According to PBE, MgZnGa4O8 in No. 216 ((110) in-plane biaxial strain of +1.2%) has a hole effective mass (harmonic mean over directions) of 2.198 m₀, a strain energy per atom of 2.840 meV/atom and an average in-plane normal stress (+ tensile, − compressive) of 3.705 GPa.
According to PBE, Pt2Si in I4/mmm (+1.5% uniaxial strain along [001], other dimensions held) has a density of states N(E) averaged over approximately EF ± 0.2 eV of 0.251 states/eV per atom, an average Fermi velocity of 10.66 10⁵ m/s, a strain energy per atom of 2.812 meV/atom and a σ (uniaxial, tension positive) of 3.792 GPa.
At the Tersoff (force field) level, Si3Ge5 in No. 6 ((010) in-plane biaxial strain of -1%) shows a strain energy per atom of 2.542 meV/atom and an average in-plane normal stress (+ tensile, − compressive) of -1.912 GPa.
At the PBE level, GeSi5N8 in No. 82 (+3% biaxial (110) strain at constant perpendicular cell length) shows a mean distance to the closest neighbouring atom of 1.786 angstrom, a shortest Si–neighbor distance in the first coordination shell of 1.758 angstrom and a longest Si–X distance (X = first-shell neighbor) of 1.818 angstrom.
At the HSE06@PBE level, P2TeO8 in No. 58 (starting from the P21/c structure) shows a calculated direct gap Eg,dir of 1.594 eV.
At the LDA level, NaLiGa2Se4 in No. 20 shows a calculated bandgap of 1.78 eV.
At the LDA level, NbMoN2 in No. 194 shows a V/N of 10.0 Å³ per atom.
At the BLYP level, a sheet of TlGaSSe shows a calculated direct gap Eg,dir of 0.787 eV.
At the PBEsol level, FeCo3 in No. 65 ((001) in-plane biaxial strain of -2.4%) shows a unit-cell parameter a of 4.820 angstrom, a lattice constant b of 6.785 angstrom, a c lattice constant of 2.527 angstrom, a D_calc of 9.349 g/cc, a mean distance to the closest neighbouring atom of 2.410 angstrom and a shortest Co–neighbor distance in the first coordination shell of 2.410 angstrom.
At the PBE level, Fe6GaAs in P-6m2 (no spin) shows a V/N of 11.2 Å³ per atom.
At the WC level, RbLiNb2O6 in No. 146 (with the lattice vectors of KLiNb2O6) shows a calculated bandgap of 3.96 eV.
According to SevenNet-0 (machine-learned potential), CoNi2Ge6 in No. 164 has a bulk elastic modulus of 107 GPa.
According to MACE-MPA-0 (machine-learned potential), TiWS2Se2 in No. 187 (remark: doubtful: it includes the strain energy of another functional's geometry) has a formation enthalpy of -0.80 eV per atom.
At the PBEsol level, Bi2ScAlO6 in C2/m shows a mean Sc-site bond distance (CN = 6) of 2.027 angstrom.
At the PET-OMAD-S (machine-learned potential) level, Ca6AuAl in No. 12 shows a formation enthalpy of -0.19 eV per atom.
At the r2SCAN level, Ag2Se in No. 225 ((001) in-plane biaxial strain of -2.4%) shows a strain energy per atom of 0.551 meV/atom and an average in-plane normal stress (+ tensile, − compressive) of -0.194 GPa.
According to PBEsol, Cs2AgYCl6 in No. 225 ((001) in-plane biaxial strain of +1%) has a D_calc of 3.764 g/cc, a mean distance to the closest neighbouring atom of 2.837 angstrom, a shortest Cl–neighbor distance in the first coordination shell of 2.604 angstrom, a longest Cl–X distance (X = first-shell neighbor) of 2.723 angstrom and a relative change in the (001) interplanar spacing of -0.972 %.
According to PBEsol, CrTiNbN3 in P-3m1 (P-3m1 order with 0% unlike pairs) has a D_calc of 6.903 g/cc, a mean distance to the closest neighbouring atom of 2.096 angstrom, a unit-cell parameter a of 3.008 angstrom and a c lattice constant of 14.42 angstrom.
According to LDA, Li2HfMoO6 in R-3 has an average electron effective mass of 0.65 m₀.
According to PET-OMAD-S (machine-learned potential), CuAl3 in No. 221 has an isotropic shear modulus μ (Hill approximation) of 33.77 GPa, a Hill-averaged Young's modulus of 89.42 GPa, an energy difference ΔE with respect to the P-3m1 phase of -1.96 meV/atom, a Poisson's ratio (Voigt–Reuss–Hill average) of 0.324, a longitudinal sound velocity vl (polycrystalline) of 5.638 km/s and a S-wave velocity of the polycrystalline material of 2.878 km/s.
At the PBE0@PBE level, Y2TaNbO8 in C222 (+2.4% uniaxial strain along [001]) shows a calculated direct gap Eg,dir of 4.637 eV.
At the PBE+D3(BJ) level, As2PI in P3m1 shows a formation enthalpy of 0.00 eV per atom.
According to PBE+D3(BJ), Ga2S2Se in No. 164 (pressurized to 4 GPa) has a density of states N(E) averaged over approximately EF ± 0.2 eV of 0.416 states/eV per atom.
According to PBEsol, Pb2CdFeO4 in No. 47 has a formation enthalpy of -0.92 eV per atom.
According to PBE, delta-MoN in P63mc (+3% uniaxial strain along [0001], other dimensions held) has a density of states N(E) averaged over approximately EF ± 0.4 eV of 0.442 states/eV per atom.
At the GFN1-xTB (tight binding) level, AlGaPAs in No. 26 (pressurized to 1 GPa) shows a V/N of 21.9 Å³ per atom.
At the PBEsol level, BaPbZrHfO6 in No. 99 (pressurized to 5 GPa) (remark: doubtful) shows a hole effective mass (harmonic mean over directions) of 1.691 m₀.
According to PBE+U, NaTl2FeF6 in Fm-3m has a formation enthalpy of -2.54 eV per atom.
According to PBEsol+D3, Ga4Se3S in No. 8 (remark: doubtful: it includes the strain energy of another functional's geometry) has a formation enthalpy of -0.60 eV per atom.
According to AM05, ZrTaNb2N4 in No. 187 (uniaxial strain ε = +1.5% along [0001]) has a density of states N(E) averaged over approximately EF ± 0.2 eV of 0.222 states/eV per atom.
At the PBEsol level, LuInGa2O6 in No. 164 (-3% biaxial (0001) strain at constant perpendicular cell length) (remark: without LO-TO splitting) shows a top zone-centre optical mode of 724 1/cm.
At the PBE level, In2GaTl2Sb5 in Imm2 shows a V/N of 36.1 Å³ per atom.